Ta2Se (space group C2/m); DFT-r2SCAN; net magnetization 0.0 μB/atom